DFT results

Compound & Functional & Magnitude of the imaginary vibrational frequency at the first-order saddle point [cm^-1] & Transition-state C-H bond length (bond being broken) [Å] & Transition-state Si-N bond length (bond being broken) [Å] & Si-H distance of the forming bond at the TS [Å] \\
\hline
gas-phase reaction Si(NEt2)(OMe)3 → SiH(OMe)3 + EtN=CHMe & PBE0-D3(BJ) & 562 & 1.889 & 1.917 & 1.643 \\